{"formula": "GaAs with Be impurities at 10^18.5 cm⁻³, grown at 520 °C under conditions corresponding to 0.5 on a scale from anion-poor (0) to anion-rich (1)", "xc": "VASP (PBEsol)", "remark": "in holes, at the solubility limit", "log₁₀ of the upper limit on doping in cm⁻³": 20.38}
{"formula": "antifluorite K2Se", "xc": "HSE06", "computed band gap [eV]": 3.06}
{"formula": "ZrPtAu (110) surface", "sg": "I4mm", "xc": "RPBE", "E_ads(H) from RPBE [eV]": -0.19}
{"formula": "K2NaTlV2O6F2", "sg": "P-3m1", "xc": "r²SCAN", "mean atomic volume [Å³ per atom]": 16.4}
{"formula": "Ra2BaZrO5", "sg": "P4mm", "xc": "r²SCAN", "mean atomic volume [Å³ per atom]": 18.9}
{"formula": "β-HfB2O5", "xc": "HSE06", "computed band gap [eV]": 6.27}
{"formula": "TiSeS", "sg": "P21/m", "xc": "rev-vdW-DF2", "D_calc [g/cc]": 4.33, "decomposition energy ΔEd (compound minus competing phases) [meV atom⁻¹]": 2, "N(EF) [per eV per atom]": 0.22}
{"formula": "GaAs incorporating 20% GaP and 10^17.23 beryllium atoms per cm³, grown at 650 °C with anion share 0.57 under a hydrogen pressure of 10^−1 bar and subsequently heat-treated at 550 °C", "xc": "HSE (33% exact exchange) defect energies in mass action", "log10 of the free hole concentration p in cm⁻³": 17.20, "base-10 logarithm of the compensating charge per cubic centimeter": 12.04, "dopant chemical potential relative to saturation [eV]": -0.813}
{"formula": "AlSb on GaInPSb (ε = +0%) with cation-first stacking", "xc": "PBEsol", "abs(ε_barrier) [%]": 2.78}
{"formula": "LaNi2Be2", "sg": "I4/mmm", "xc": "r²SCAN", "D_calc [g/cc]": 6.27, "crystal binding energy relative to isolated atoms [eV per atom]": 4.32, "N(EF) [per eV per atom]": 0.556}
{"formula": "RbNaMg2H6", "sg": "P4/mmm", "xc": "r2SCAN, of the electrons alone", "n": 1.836, "double refraction": 0.007}
{"formula": "AlGa2InSb4 at +2% strain", "xc": "golden rule with model ε(q) on k·p from HSE with spin-orbit coupling, exact exchange interpolated by composition", "log10 of the direct hole Auger coefficient Cp [cm⁶/s]": -28.33}
{"formula": "LaThPbSb", "sg": "P4/nmm", "xc": "r²SCAN", "computed band gap [eV]": 0.00}
{"formula": "hBN with C on B(-1,0) B(1,1) N(-1,-1) N(0,0) at (−1, −1)% strain", "xc": "Our DFT code (PBE)", "zero-phonon line energy [eV]": 2.978, "Huang-Rhys coupling constant S": 0.815, "permanent dipole difference of the optical transition [D]": 4.21, "ΔE (ground state → triplet) [eV]": 2.65}
{"formula": "NaCl-type ThC", "xc": "HSE06", "computed band gap [eV]": 0.00, "experiment": "band gap = 0 eV (a metal, no gap)"}
{"formula": "GaAcO3", "sg": "Pm-3m", "xc": "r²SCAN", "shear modulus G [GPa]": 113, "elastic modulus [GPa]": 283}